DFT results

- alpha-quartz SiO2 (P3221), (S_O–B_Si) defect complex, charge +2, C1 symmetry, local vibrational mode: the highest of 2: r2SCAN (remark: its lab check passed, but had no case like this) harmonic vibrational frequency 1486 cm-1, ω_harm (defect B: ¹¹B → ¹⁰B) 1533 cm-1
- c-Si, (In_Si–C_Si) defect complex, charge -1, C3v symmetry, local vibrational mode: the 2nd highest of 2: r2SCAN harmonic vibrational frequency 534 cm-1, harmonic vibrational frequency (64-site supercell, single k-point) 541 cm-1
- monoclinic HfO2, (Ca_Hf–C_O) defect complex, charge +2, at a 3-fold site of O, C1 symmetry, local vibrational mode: the highest of 2, mainly a stretch of O-C: RPBE at r2SCAN's lattice (remark: its lab check passed, but had no case like this) harmonic vibrational frequency 1273 cm-1
- 4H-SiC (P63mc), Ga on Si's site next to interstitial C, 4H polytype, charge -1, Cs symmetry, local vibrational mode: the highest of 2, mainly a stretch of C-C: RPBE at r2SCAN's lattice harmonic vibrational frequency 1538 cm-1
- otherwise H-covered Ge(110), band of the antisymmetric deformation of SiH3 bonded to Ge (2 modes per cell) at the reacting site before the step SiH3* → SiH* + H2(g) (at two bonded surface atoms (Ge-SiH3 and Ge-H)), 1.4 nm² cell: r2SCAN+rVV10 intensity-weighted band center in the harmonic approximation 934 cm-1, harmonic frequency with H replaced by D 670 cm-1
- bare AlN(10-10), band of the Mo-N stretch of N bonded to two Al and Mo (one mode per cell) at the reacting site after the step MoO2Cl2 → MoO2Cl* + Cl*, in-plane cell area of 0.9 nm²: PBEsol (remark: the product may have lower forms) harmonic frequency 893 cm-1
- (0001) surface of β-Si3N4 bearing 6.0 NH2 and 6.0 NH per square nanometer, band of the twist of CH2 bonded to C and N (3 modes per cell) at the reacting site after the step N-H* + Hf(NEtMe)4 → N-Hf(NEtMe)3* + HNEtMe, in-plane cell area of 1.5 nm²: r2SCAN+rVV10 (remark: such values missed their lab check in r2SCAN+rVV10; the product may have lower forms) intensity-weighted band center in the harmonic approximation 1317 cm-1
- alpha-Al2O3 (R-3c), Ca on Al's site next to interstitial H, charge 0, C1 symmetry, local vibrational mode: the 2nd highest of 2, a bend or wag of H across its bond to O: HSE06 at r2SCAN's lattice harmonic vibrational frequency 1206 cm-1
- wurtzite GaN (P63mc), (H_i–V_N) defect complex, charge 0, Cs symmetry, local vibrational mode: the highest of 3, an asymmetric Ga-H-Ga stretch: PBEsol at r2SCAN's lattice (remark: rough, as the stretch pulls hard on its neighbours) harmonic vibrational frequency 1735 cm-1
- zinc-blende GaAs (F-43m), As on Ga's site next to O on As's site, charge -1, Cs symmetry, local vibrational mode: the 2nd highest of 2: PBEsol at r2SCAN's lattice (remark: may depend on the cell's size and k-points) harmonic vibrational frequency 332 cm-1